DFT results

| compound | case | functional | remark | result |
|---|---|---|---|---|
| (100) surface of Si0.5Ge0.5 in the 2×1 reconstruction with one H at each end of every dimer | etch step Cl2(g) → Cl (on a further Ge) + Cl (on a further Si), with the surface's Ge-Si parted (the first reaction of Cl2 near the Si-Ge dimer bond of (*GeH)(*Si)2SiH), at a site with one Si that starts bonded to H at 1.49, Si at 2.35, Si at 2.36 and Ge at 2.46 Å, 1.22 nm² cell | r²SCAN+rVV10 | one random arrangement of the alloy | change in zero-point energy from the adsorbed reactant to the transition state 0.00 eV; zero-point energy correction to the TS energy with respect to the isolated reactants 0.01 eV; zero-point contribution to the adsorption energy of the reactant 0.02 eV; ΔZPE_rxn (separated reactants → product) 0.03 eV |
| α-cristobalite SiO2(101) with 4.9 single silanols per nm² | reaction O-Si(NCO)3* + NH3 → O-Si(NCO)2(NH2)* + HNCO (co-reactant's ligand exchange; following O-H* + Si(NCO)4 → O-Si(NCO)3* + HNCO; the grafted Si is bonded to one O of the surface), 1.63 nm² cell | r²SCAN+rVV10 | other bonds change too; the reference surface relaxed to a lower form | ZPE(TS) − ZPE(adsorbed reactants) -0.07 eV; ZPE correction to the TS energy (relative to separated reactants) 0.10 eV; ZPE(separated products) − ZPE(separated reactants) -0.01 eV |
| Ge(111) with a monolayer of H (one on each outermost Ge atom) | etch step (*Ge)GeH2(OH) + HF(g) + H2O(g) → *GeH + GeH2F(OH)(g) + H2O(g) (HF breaking the last Ge-Ge back bond, with H2O as the proton's relay), 1.25 nm² supercell | r²SCAN+rVV10 | - | change in zero-point energy from the adsorbed reactant to the transition state -0.01 eV; zero-point energy correction to the TS energy with respect to the isolated reactants 0.16 eV; zero-point energy correction to the co-adsorption energy of the two reactant molecules 0.17 eV; ZPE(separated products) − ZPE(separated reactants) -0.01 eV |
| β-Si3N4(0001) functionalized with 6.0 NH2 and 6.0 NH per square nanometer | reaction N-H* + AlH3(NMe3) → N-AlH2(NMe3)* + H2 (first ligand exchange), 1.50 nm² surface cell | r²SCAN+rVV10 | - | ZPE(TS) − ZPE(adsorbed reactants) -0.14 eV; ZPE correction to the TS energy (relative to separated reactants) -0.08 eV; zero-point vibrational energy (ZPVE) correction to the adsorption energy prior to reaction 0.06 eV; ZPE(separated products) − ZPE(separated reactants) -0.19 eV |
| H/InN(000-1) | reaction GaH(g) + H* → GaH2* (insertion in a surface bond) at a surface N atom, θ_H = 0.75 ML, cell area 1.30 nm² | r²SCAN+rVV10 | - | difference in zero-point energy between the transition state and the adsorbed state -0.15 eV; ZPE correction to the transition state energy, referenced to the separated reactants -0.10 eV; ZPE contribution to the adsorption energy of the precursor state before reaction 0.05 eV; change in zero-point energy from the separated reactants to the product 0.00 eV |
| otherwise bare Si(001)-(2×1) | reaction Ge2H5* → GeH2* + GeH3* (decomposition of an adsorbed fragment; the group's GeH3 moves to a surface Si atom that is bonded to its site, and its Ge atom bonds to a surface Si atom that is bonded to its site) at neighbouring atoms of two dimers in one row (Si-Ge2H5 and Si-H), surface cell area 2.36 nm² | r²SCAN+rVV10 | other bonds change too; the reference surface relaxed to a lower form | ZPE contribution to the activation energy 0.00 eV |
| hydroxylated α-Al2O3(0001) surface with 15.3 nm⁻² of bridging OH | reaction O-H* + SiMe2(OMe)2 → O-SiMe2(OMe)* + MeOH (first ligand exchange), 1.37 nm² surface cell | r²SCAN+rVV10 | - | ZPE(TS) − ZPE(adsorbed reactants) -0.15 eV; ZPE correction to the TS energy (relative to separated reactants) -0.14 eV; zero-point vibrational energy (ZPVE) correction to the adsorption energy prior to reaction 0.01 eV; ZPE(separated products) − ZPE(separated reactants) -0.01 eV |
| 3C-SiC(001) (2×1), H-covered apart from the site | reaction SiCl3CH3(g) → SiCl2CH3* + Cl* (dissociative adsorption) at the two atoms of one dimer (bare Si and bare Si), surface cell area 1.52 nm² | r²SCAN+rVV10 | - | difference in zero-point energy between the transition state and the adsorbed state 0.01 eV; ZPE correction to the transition state energy, referenced to the separated reactants 0.03 eV; ZPE contribution to the adsorption energy of the precursor state before reaction 0.02 eV; change in zero-point energy from the separated reactants to the product 0.07 eV |